Simulation summary

antifluorite Li₂O
functional: DFT-r2SCAN
volumetric lattice heat capacity at 298 K from r²SCAN harmonic phonons: 3.57 MJ/(m³·K)

B1 AlN
functional: DFT-r2SCAN
volumetric lattice heat capacity at 298 K from r²SCAN harmonic phonons: 3.17 MJ/(m³·K)